## WMo (Cmmm)
r2SCAN results
√⟨v_F²⟩: 9.07 10⁵ m/s
intraband plasma frequency for a-axis polarisation: 7.88 eV
ω$_{p}$,b: 7.94 eV
c-axis plasma frequency: 7.83 eV

## La$_{2}$NiTiO$_{6}$ (R$\bar{3}$)
r2SCAN+U results
atomic volume: 12.1 Å3/atom

## Ni$_{2}$PtGa (P4/mmm), (221) surface
r2SCAN results
work function: 4.67 eV

## Ba2H2O (Ibam), (110) surface
r2SCAN results
surface energy γ: 0.30 J/m2

## Li$_{6}$Ni$_{9}$FeO$_{20}$ (P$\bar{1}$)
r2SCAN+U results
B$_{0}$: 99 GPa

## CuAu-I-type MnPd
r2SCAN, quasi-harmonic to first order results
direction-averaged linear expansion coefficient α$_{L}$(300 K) computed with the r2SCAN functional: 12.7 ×10⁻⁶ K⁻¹
mean linear CTE (300–1000 K, r2SCAN): 13.3 ×10⁻⁶ K⁻¹
r2SCAN Grüneisen parameter γ at 300 K: 1.97
r2SCAN thermal pressure coefficient at 300 K: 5.26 MPa/K

## Fe2Co3Ga (P-3m1)
r2SCAN, with independent particles results
extinction coefficient k of the film at 365 nm: 3.21
film refractive index at 365 nm: 2.29

## Y$_{4}$Te$_{3}$Se$_{2}$S$_{2}$ (C2/m)
DD-r2SCANH with spin-orbit coupling results
DD-r2SCANH minimum direct gap minus fundamental gap: 0.04 eV

## La3Ni4Ge4 (Immm)
r2SCAN results
r2SCAN square-wire resistivity ρ (w = 8 nm, T = 300 K, any SOC correction included): 83.1 uOhm cm
Drude momentum relaxation time of electrons at 300 K in r2SCAN, with any spin-orbit coupling correction included: 6.2 fs
r2SCAN Ziman electron-phonon resistivity at 77 K, SOC-corrected where applicable: 15.53 uOhm cm
unscreened plasma frequency (r2SCAN, spin-orbit corrected where applicable): 3.18 eV
phonon-limited TCR at 300 K (r2SCAN, including any SOC correction): 0.348 % per K
ratio of the resistivity along the least conductive direction to that along the most conductive: 1.42

## SiAsS (P$\bar{1}$)
HSE06 results
theoretical smallest direct gap: 2.55 eV

## wadsleyite (Mg2SiO4) (Imma), (121) surface
r2SCAN results
surface energy γ: 1.74 J/m2

## Fe$_{2}$Zn (P$\bar{3}$m1)
r2SCAN+rVV10 results
enthalpy of formation: 0.03 eV atom⁻¹